Calculated properties

Compound	Space group	Functional	Mean electron mass [electron masses]
SbF3	Fm-3m	DFT (PBE)	0.52